{"compound": "sinoite (Si2N2O)", "system": "missing O atom, charge +1, spin 1/2, about Cs symmetry, nucleus: O with 2 Si at 1.62 to 1.63 Å, 3.62 Å from the atom with the most spin, mean of 2 alike", "method": "r2SCAN on HSE06 geometries", "remark": "this charge is never the stable one; in a test radical the isotropic part was over 25% off the all-electron value", "¹⁷O A_iso [MHz]": -3.89, "anisotropic ¹⁷O hyperfine coupling constant b (A∥ = a + 2b) [MHz]": -0.41}
{"compound": "reaction Mo((CH3)3CN)2(N(CH3)2)2(g) + Si2H6(g) → MoSi2(s) + (CH3)3CNH2(g) + CH3C(CH2)CH3(g) + 2 CH3NCH2(g) + 2 H2(g) + NH3(g)", "method": "optB88-vdW//rev-vdW-DF2", "remark": "this method missed its lab check, putting depositions too far uphill", "electronic reaction energy ΔEr [eV]": 0.34, "Gibbs reaction energy at 200 °C, all gases at 1 bar each [eV]": -3.03, "Gibbs reaction energy at 300 °C, all gases at 1 bar each [eV]": -3.70, "Gibbs reaction energy at 400 °C, all gases at 1 bar each [eV]": -4.36}
{"compound": "InMe3 adsorbed on Ge(100)-(2×1), with one OH and one H on each dimer, and every OH on the same side of the row", "system": "coverage 0.78 per nm², intact", "method": "rev-vdW-DF2//r2SCAN+rVV10", "remark": "not checked against measurements; at best metastable, as a reacted form is lower in r2SCAN+rVV10", "E_ads (negative for stable adsorption) [eV]": -0.88}
{"compound": "Cl–Ge pair (neutral atoms, isolated)", "system": "energetically most favorable electronic state identified", "method": "scalar-relativistic r2SCAN", "energy of the next electron configuration found above the lowest at 0.2 Å separation [eV]": 0.69, "energy of the next electron configuration found above the lowest at 0.35 Å separation [eV]": 0.63, "energy of the next electron configuration found above the lowest at 0.4 Å separation [eV]": 0.57, "energy of the next electron configuration found above the lowest at 0.45 Å separation [eV]": 0.01, "energy of the next electron configuration found above the lowest at 0.5 Å separation [eV]": 0.27, "energy of the next electron configuration found above the lowest at 0.6 Å separation [eV]": 0.07}
{"compound": "a free-standing (101) film of 8 cation layers cut from polar orthorhombic (Pca21) HfO2", "system": "polar axis c, with 3 × (O added as a peroxide) on each face per 36 Å² cell", "method": "r2SCAN+rVV10", "remark": "not checked against measurements; it may have no barrier to the lower form; only metastable", "vertical distance from cation layer 7 to cation layer 8, counted from the surface with positive bound charge [Å]": 1.771}
{"compound": "the gas-phase dissociative ionization e⁻ + InMe(iPr) → In(iPr)⁺ + CH3 + 2 e⁻", "method": "CCSD(T)//ωB97X-D3(BJ)", "remark": "not checked against measurements", "thermodynamic threshold (T = 0 K) [eV]": 7.81}
{"compound": "amorphous In-Ga-Zn-O (In:Ga:Zn = 5:1:3)", "system": "O atom (bonded to 2 In and 2 Zn; 2.52 Å from the defect) at an O vacancy (charge 0; the missing O was bonded to 2 In and 2 Zn; nearest metals In at 1.4 Å, Zn at 1.8 Å, Zn at 2.6 Å, In at 2.6 Å and Zn at 3.1 Å)", "method": "DFT (r2SCAN)", "remark": "not checked against measurements; a learned potential made the glass; with the core hole its sign may differ", "O 1s BE shift (initial state only) vs. mean O BE of the defect-free film [eV]": 0.10, "initial-state ΔBE(O 1s) vs. the same atom without the defect [eV]": 0.15}
{"compound": "clean W(110) surface", "system": "tricarbonyl(cycloheptatriene)molybdenum adsorbed on a full inhibitor layer of aniline (bound by aniline → C6H6N* + ½ H2; 2.0 per nm²), A = 1.48 nm² per cell", "method": "rev-vdW-DF2//r2SCAN+rVV10", "remark": "not checked against measurements", "molecular adsorption energy (negative if bound) [eV]": -0.87}